At the PBEsol on HSE06 geometries level, a defect pair of a F dopant on an O site and a missing O atom in hexagonal lanthana (P-3m1) (charge -3, spin 1, on the O site with 6 La at a mean 2.73 Å and the O site with 4 La at a mean 2.39 Å, about C1 symmetry, nucleus: La with 6 O at 2.41 to 3.16 Å, 3.75 Å from the atom with the most spin) (remark: hardly checked against measurements for such a metal; the ground state is unsure; the orbital term is left out, and may be large; the isotropic part lacks core polarization) shows an A_iso(¹³⁹La) of 39.6 MHz and an anisotropic ¹³⁹La hyperfine coupling constant b (A∥ = a + 2b) of 6.00 MHz.